Computed values

With DFT (LDA), we obtain for polar orthorhombic (Pca21) ZrO2 with S on 1.56% of the anion sites (stress-free, Zr32O63S cell, uniform polarization reversal with oxygen crossing the cation planes, through Pbcm) (remark: the same calculation in r2SCAN+rVV10 missed its lab check; real films switch at far lower fields) an intrinsic coercive field from the path's steepest slope (forward) of 13.2 MV/cm and an intrinsic coercive field from the path's steepest slope (backward) of 13.2 MV/cm. Calculations on polar orthorhombic (Pca21) HfO2 with In on 6.25% of the cation sites and compensating vacancies on 1.56% of the O sites ((001) film at 0% biaxial strain, one quasi-random Hf30In2O63 cell, uniform polarization reversal through the tetragonal structure) with r²SCAN+rVV10 (remark: this method missed its lab check; real films switch at far lower fields) yield an intrinsic coercive field from the path's steepest slope (forward) of 16.0 MV/cm and an intrinsic coercive field from the path's steepest slope (backward) of 16.2 MV/cm. Calculations on w-AlN with 6.25% Si and 2.08% compensating vacancies on the cation sublattice ((0001) film at -3% biaxial strain, one quasi-random Al44Si3N48 cell, uniform polarization reversal through the layered hexagonal structure) with DFT-PBEsol (remark: the same calculation in r2SCAN+rVV10 missed its lab check; real films switch at far lower fields) yield an intrinsic coercive field from the path's steepest slope (forward) of 46.1 MV/cm and an intrinsic coercive field from the path's steepest slope (backward) of 46.3 MV/cm. Calculations on polar orthorhombic (Pca21) ZrO2 with Be on 3.12% of the cation sites and compensating vacancies on 1.56% of the O sites ((001) film at +2% biaxial strain, one quasi-random Zr31BeO63 cell, uniform polarization reversal with the polar and spacer layers swapping roles) with DFT (LDA) (remark: the same calculation in r2SCAN+rVV10 missed its lab check; real films switch at far lower fields) yield an intrinsic coercive field from the path's steepest slope (forward) of 37.6 MV/cm and an intrinsic coercive field from the path's steepest slope (backward) of 21.7 MV/cm. With r²SCAN+rVV10, we obtain for polar orthorhombic (Pca21) HfO2 with Sc on 6.25% of the cation sites and W on 3.12% of the cation sites (stress-free, one quasi-random Hf29Sc2WO64 cell, uniform polarization reversal through the tetragonal structure) (remark: this method missed its lab check; real films switch at far lower fields) an intrinsic coercive field from the path's steepest slope (forward) of 16.8 MV/cm and an intrinsic coercive field from the path's steepest slope (backward) of 17.4 MV/cm. With r²SCAN+rVV10, we obtain for cation-codoped polar orthorhombic HfO2 containing Al (12.5% of cation sites) and Mo (6.25% of cation sites) (stress-free, one quasi-random Hf26Al4Mo2O64 cell, uniform polarization reversal through the tetragonal structure) (remark: this method missed its lab check; the path passes a structure below both polar states; the tetragonal structure is distorted; real films switch at far lower fields) an intrinsic coercive field from the path's steepest slope (forward) of 11.6 MV/cm and an intrinsic coercive field from the path's steepest slope (backward) of 16.7 MV/cm. Calculations on non-centrosymmetric orthorhombic Pca21 ZrO2 with S on 3.12% of the anion positions (stress-free, Zr32O62S2 cell, uniform polarization reversal with oxygen crossing the cation planes, through Pbcm) with DFT (r2SCAN) (remark: the same calculation in r2SCAN+rVV10 missed its lab check; real films switch at far lower fields) yield an intrinsic coercive field from the path's steepest slope (forward) of 11.2 MV/cm and an intrinsic coercive field from the path's steepest slope (backward) of 11.2 MV/cm. With DFT-PBEsol, we obtain for wurtzite-type GaN with calcium substituted on 8.33% and hafnium on 8.33% of the cation sites ((0001) film at 0% biaxial strain, one quasi-random Ga40Ca4Hf4N48 cell, uniform polarization reversal through the layered hexagonal structure) (remark: the same calculation in r2SCAN+rVV10 missed its lab check; real films switch at far lower fields) an intrinsic coercive field from the path's steepest slope (forward) of 33.3 MV/cm and an intrinsic coercive field from the path's steepest slope (backward) of 32.2 MV/cm. Calculations on HfO2 in the polar orthorhombic Pca2_1 structure with Y replacing 12.5% and Ti replacing 6.25% of the cations, charge-balanced by vacancies on 3.12% of the O sites (stress-free, one quasi-random Hf26Y4Ti2O62 cell, uniform polarization reversal with oxygen crossing the cation planes, through Pbcm) with DFT-PBEsol (remark: the same calculation in r2SCAN+rVV10 missed its lab check; the polar phase is strongly distorted; real films switch at far lower fields) yield an intrinsic coercive field from the path's steepest slope (forward) of 16.8 MV/cm and an intrinsic coercive field from the path's steepest slope (backward) of 25.3 MV/cm. Calculations on cation-codoped polar orthorhombic Hf0.5Zr0.5O2 containing Ge (3.12% of cation sites) and Ce (3.12% of cation sites) (stress-free, one quasi-random Hf15Zr15GeCeO64 cell, uniform polarization reversal with oxygen crossing the cation planes, through Pbcm) with r²SCAN+rVV10 (remark: this method missed its lab check; real films switch at far lower fields) yield an intrinsic coercive field from the path's steepest slope (forward) of 14.9 MV/cm and an intrinsic coercive field from the path's steepest slope (backward) of 15.7 MV/cm. With DFT (r2SCAN), we obtain for wurtzite AlN doped with O (6.25% of anion sites), charge-compensated by cation vacancies (2.08% of cation sites) ((0001) film at -1% biaxial strain, Al47N45O3 cell, uniform polarization reversal through the layered hexagonal structure) (remark: the same calculation in r2SCAN+rVV10 missed its lab check; real films switch at far lower fields) an intrinsic coercive field from the path's steepest slope (forward) of 42.8 MV/cm and an intrinsic coercive field from the path's steepest slope (backward) of 42.8 MV/cm. Calculations on polar orthorhombic (Pca21) HfO2 with La on 6.25% of the cation sites and compensating vacancies on 1.56% of the O sites ((001) film at +2% biaxial strain, one quasi-random Hf30La2O63 cell, uniform polarization reversal with oxygen crossing the cation planes, through Pbcm) with DFT (r2SCAN) (remark: the same calculation in r2SCAN+rVV10 missed its lab check; real films switch at far lower fields) yield an intrinsic coercive field from the path's steepest slope (forward) of 17.7 MV/cm and an intrinsic coercive field from the path's steepest slope (backward) of 17.8 MV/cm. With DFT-PBEsol, we obtain for polar orthorhombic (Pca21) HfO2 with Y on 12.5% of the cation sites and compensating vacancies on 3.12% of the O sites ((001) film at 0% biaxial strain, one quasi-random Hf28Y4O62 cell, uniform polarization reversal with oxygen crossing the cation planes, through Pbcm) (remark: the same calculation in r2SCAN+rVV10 missed its lab check; real films switch at far lower fields) an intrinsic coercive field from the path's steepest slope (forward) of 21.7 MV/cm and an intrinsic coercive field from the path's steepest slope (backward) of 29.5 MV/cm. Calculations on w-AlN with 6.25% Hf and 2.08% compensating vacancies on the cation sublattice ((0001) film at 0% biaxial strain, one quasi-random Al44Hf3N48 cell, uniform polarization reversal through the layered hexagonal structure) with DFT (LDA) (remark: the same calculation in r2SCAN+rVV10 missed its lab check; real films switch at far lower fields) yield an intrinsic coercive field from the path's steepest slope (forward) of 27.9 MV/cm and an intrinsic coercive field from the path's steepest slope (backward) of 27.9 MV/cm. Calculations on layer-doped Pca21 HfO2 (Sr cation fraction 6.25%, adjacent cation planes parallel to the ab plane filled in succession, charge compensated by vacancies on 3.12% of the O sublattice) (stress-free, Hf30Sr2O62 cell, uniform polarization reversal with the polar and spacer layers swapping roles) with r²SCAN+rVV10 (remark: this method missed its lab check; real films switch at far lower fields) yield an intrinsic coercive field from the path's steepest slope (forward) of 11.6 MV/cm and an intrinsic coercive field from the path's steepest slope (backward) of 10.1 MV/cm. With DFT (r2SCAN), we obtain for polar orthorhombic (Pca21) HfO2 with Er on 6.25% of the cation sites and compensating vacancies on 1.56% of the O sites ((001) film at -2% biaxial strain, one quasi-random Hf30Er2O63 cell, uniform polarization reversal with oxygen crossing the cation planes, through Pbcm) (remark: the same calculation in r2SCAN+rVV10 missed its lab check; real films switch at far lower fields) an intrinsic coercive field from the path's steepest slope (forward) of 21.7 MV/cm and an intrinsic coercive field from the path's steepest slope (backward) of 21.8 MV/cm.